Simulation summary

Task: estimate the r²SCAN result for Ca1 F6 Ti1 in No. 225 (ε_[110] = -1%, uniaxial).
Answer: mean electronic relative permittivity 2.051 and long-wavelength refractive index (mean over directions) 1.432